Simulation summary

| crystal | space group | functional | density of states within about 0.4 eV of the Fermi energy [states/eV per atom] |
|---|---|---|---|
| HfZr₅In₆ | Immm, No. 71 | HISS | 0.463 |